crystal	symmetry	system	functional	remark	result
Pb4CdS3Se2	I4/mmm, no. 139	uniaxial ε_[001] = +2.4%, ε_⊥ = 0	GW (G₀W₀@r2SCAN)	-	calculated smallest direct gap 1.145 eV
BaSrMg2Zn2N4	Amm2, no. 38	-	hybrid DFT (HSE06)	doubtful	calculated band gap 0.4 eV
YTlSeTe	P-6m2, no. 187	-	r2SCAN+rVV10	-	volume 31 Å³ per atom
Fr5BrClI3	P1	P1 order with 40% unlike pairs	DFT (r2SCAN)	-	density 4.741 g/cm³; mean distance to the nearest neighbour 3.743 Å; lattice constant a 9.392 Å; lattice constant b 10.85 Å; lattice constant c 12.13 Å
Zr4MnPdP2	Pm	-	PBEsol+SOC	-	density of states within about 0.2 eV of the Fermi level 0.737 states/eV per atom; largest spin moment on one atom 2.231 μB; largest orbital moment on one atom, in size 0.011 μB
Ti3Fe2Pd	P4/mmm, no. 123	+3% isotropic strain within the (001) plane	MACE-MPA-0 (machine-learned potential)	-	energy relative to the unstrained cell 8.039 meV/atom; mean in-plane stress, positive in tension 3.332 GPa
tetragonal BaWO4	-	-	revPBE0	-	calculated band gap 7.1 eV
NaHSe	C2/m	-	rev-vdW-DF2	-	volume 24 Å³ per atom